Simulation summary

DFT (PBEsol) run on S substituting for Ni at the coincidence interface of Si-terminated NiSi2(111) with O-terminated α-quartz SiO2(0001), 0.88 nm² of interface per solute atom, surface cell ratio 7:4, relative rotation 19.1°, residual SiO2 strain 2.4% / 2.4% (remark: not checked against measurements; an idealized interface, with no sites tried inside the SiO2; the partner has distorted; may depend strongly on the coverage; the solute relaxes over 1 Å off that site) finished: segregation energy at the most stable site, relative to a substitutional site in bulk NiSi2 (negative = favorable segregation) = -4.00 eV
DFT (PBEsol) run on diffusion of the pair of substitutional Mn and a vacancy on Si sites along the coincidence interface of tetragonal MoSi2(110) with Ti-terminated TiN(111), commensurate 4:9 interface supercell, rotated 0.1°, TiN strained 0.9%/0.6% (remark: the same calculation in r2SCAN missed its lab check; an idealized interface) finished: E_m along [-111] = 2.01 eV, in-plane hopping barrier perpendicular to [-111] = 2.01 eV, lowest-direction migration energy relative to bulk = 1.30 eV, migration barrier in the easiest direction minus the bulk's, plus the segregation energy = -0.24 eV
PBE0-D3(BJ)//ωB97X-D3(BJ) run on gaseous V(NCO)4⁻, triplet, anion of: tetrakis(isocyanato)vanadium (remark: the singlet is spin-contaminated, so the true gap is probably about twice this) finished: ΔE(triplet → singlet) excluding zero-point energy = 0.52 eV
HSE06 on r²SCAN+rVV10 geometries run on rock salt GaN with Ca on 16.7% of the cation sites and Sn on 16.7% of the cation sites, stress-free, one quasi-random Ga32Ca8Sn8N48 cell (remark: not checked against measurements) finished: valence-band-edge shift from the wurtzite phase, referenced to the anions = -0.30 eV, E_CBM − E_CBM(wurtzite), aligned at the anions = 0.18 eV
DFT (r2SCAN) run on TaN in P-62m, Al migration by the vacancy mechanism, on Ta's site, paired with a vacancy of Ta (remark: not checked against measurements; may not be converged with the cell's size) finished: E_b(solute–vacancy), with E_b > 0 for attraction = -0.37 eV
hybrid DFT (HSE06) run on 4H-silicon carbide in #186, Zn incorporated on the Si sublattice, Si(h) site, M = 2 μB (q = 0) and 1 μB (q = -1), metastable geometry in the 0 and -1 charge states (remark: the spin is unsure) finished: (0/-) CTL above the VBM = 0.72 eV, (0/-) CTL below the CBM = 2.42 eV
HSE06 ΔSCF on r²SCAN+rVV10 geometries run on hydroxyl-terminated monoclinic HfO2 (-111) (terminal OH: 2.3 nm⁻², bridging OH: 2.3 nm⁻², H2O: 2.3 nm⁻²), Ta atom (in C8H24N4Ta; bonded to 4 N, and to 2 O of the surface) of the adsorbed product of the step O-H* + Ta(NMe2)5 → O-Ta(NMe2)4* + HNMe2, 0.76 nm⁻² coverage (remark: not checked against measurements; the product may have lower forms; less sure for a transition metal in a compound) finished: chemical shift of the Ta 4f7/2 binding energy relative to Ta bonded to 5 N in gaseous Ta(NMe2)5 = 0.90 eV
LAK on r²SCAN geometries run on amorphous indium gallium zinc oxide with an atomic ratio of In:Ga:Zn = 4:1:1, In atom (bonded to 5 O at 2.06 to 2.41 Å), defect-free, melt-quenched sample 5 (remark: such values missed their lab check, which had only other elements; a learned potential made the glass; the sign means little, as η is near 1) finished: C_Q(¹¹⁵In) = 205 MHz
RPBE run on migration of the complex of substitutional Cl and a vacancy on Al sites along the Σ3 (112) symmetric tilt grain boundary about [1-10] in CsCl-structured NiAl (remark: not checked against measurements; the defect's lowest form includes an antisite, and might come apart; a path might leave an antisite behind; a lower path may exist) finished: E_m along [1-10] = 2.10 eV, E_m along [11-1] = 2.30 eV, lowest-direction migration energy relative to bulk = 0.25 eV, migration barrier in the easiest direction minus the bulk's, plus the segregation energy = -0.79 eV
LAK on r²SCAN geometries run on amorphous indium gallium zinc oxide with an atomic ratio of In:Ga:Zn = 10:1:1, O atom (bonded to 3 In at 2.05 to 2.11 Å), defect-free, melt-quenched sample 5 (remark: such values missed their lab check; a learned potential made the glass) finished: C_Q(¹⁷O) = 4.25 MHz
DFT (r2SCAN) run on diamond (carbon), H-C pair (H_i–C_i), charge 0, Cs symmetry, local vibrational mode: the 6th highest of 7, an asymmetric C-C-C stretch finished: harmonic isotopic shift Δν relative to ¹²C on ¹³C labeling of the defect's C atom = -26.8 1/cm
PBE0-D3(BJ)/SMD//B3LYP-D4 run on Si–H oxidation in SiH(SiH3)2–H (Si cluster model) by H2O2(aq), etchant 1 mol dm⁻³, 1 additional explicit solvent water, stepwise oxidation (remark: this method missed its lab check) finished: Gibbs free energy of activation ΔG‡ at 25 °C for the greatest climb from the reactants or any previously reached minimum = 145.7 kJ mol⁻¹, log10 k (Eyring, per bond, k in s⁻¹, 25 °C, 1 M etchant) = -12.7
scalar-relativistic r²SCAN run on two-atom system of uncharged Re and Tl in free space, lowest state identified, spin-unrestricted SCF finished: ⟨S²⟩ at 1.6 Å = 2.26, ⟨S²⟩ at 1.8 Å = 2.64, ⟨S²⟩ at 2 Å = 6.19, ⟨S²⟩ at 2.2 Å = 6.27, ⟨S²⟩ at 2.4 Å = 6.11, ⟨S²⟩ at 2.6 Å = 6.21
RPBE run on ordinary Hf–O bond near the interface between the HfO2 film and the Si(001) surface, 1.7 Å into the amorphous HfO2 from interface 1, the upper (001) face of Si against HfO2, total charge 0, reaction: among the atoms of Hf-O + H2O, a step that breaks Si-O, Hf-O and O-H and forms Si-O, Si-O and O-H (remark: one path at one site in one model; not checked against measurements) finished: reaction energy = 1.33 eV
rev-vdW-DF2//r²SCAN+rVV10 run on six-coordinate site of α-AlF3(01-12), reaction Al* + 3 F* + 2 SiH4(g) → Al vacancy + AlH2F(g) + 2 SiH3F(g) at a top Al atom (originally bonded to 6 F), A = 1.92 nm² per surface cell (remark: r2SCAN+rVV10 missed its lab check on which materials etch) finished: ΔE_overall per atom removed = 5.90 eV
PBEsol (partly with r²SCAN force constants) + T-matrix and Boltzmann transport run on diamond cubic Si in Fd-3m, K on Si's site, neutral, 1 unpaired electron, K relaxed off the site, 1e20 defects/cm³, 300 K, relaxation-time approximation (remark: the same calculation in r2SCAN missed its lab check; leaves out scattering by the defect's spin or reorientation; from a small supercell, whose images affect the defect strongly; rough, as an atom is too loosely held to be harmonic; rough, as it relaxed to another structure than r2SCAN's; that move may be an artifact of one k-point; sensitive to a small gap between the defect's levels) finished: phonon frequency f_50 at 50% of the accumulated κ_ph = 1.0 THz, phonon mean free path at 50% cumulative thermal conductivity = 1200 nm